Si(111) covered by 1 ML F (one per top Si atom), etch step (*Si)2SiF2 + HF(g) → (*Si)SiF3 + *SiH (HF breaking the Si-Si back bond; once the site has reacted with 1 F2), 1.15 nm² cell by RPBE//r2SCAN+rVV10 (remark: r2SCAN+rVV10 missed its lab check on barriers; an adsorbed atom starts beneath the surface) -> activation barrier (from the adsorbed state) 1.44 eV, transition-state energy (relative to the separated reactants) 1.54 eV, overall barrier (largest rise from any state to a later one) 1.54 eV
hydroxylated α-cristobalite SiO2(101) with 4.9 single silanols per nm², reaction O-SiH2(NEt2)* + H2O → O-SiH2(OH)* + HNEt2 (co-reactant's ligand exchange; following O-H* + SiH2(NEt2)2 → O-SiH2(NEt2)* + HNEt2; the grafted Si is bonded to one O of the surface), 1.63 nm² cell by r2SCAN+rVV10 (remark: this method missed its lab check on barriers; the saddle covers only part of the step) -> activation barrier (from the adsorbed state) 0.51 eV, transition-state energy (relative to the separated reactants) -0.19 eV, reverse barrier (from the adsorbed products) 0.94 eV, overall barrier (largest rise from any state to a later one, desorption included) 0.88 eV